Computed values

crystal, space group, functional, remark, formation energy referenced to the P21 phases of CdZn2O3 and CdMg2O3 [meV atom⁻¹]
CdMgZnO3, Cmc21, r2SCAN, doubtful: it includes the strain energy of another functional's geometry, -4.252
monoclinic Zn3MgCd2O6, Cm, SCAN+rVV10, doubtful: it includes the strain energy of another functional's geometry, -0.461
monoclinic ZnMg3Cd2O6, Cm, CAM-B3LYP, doubtful: it includes the strain energy of another functional's geometry, -3.954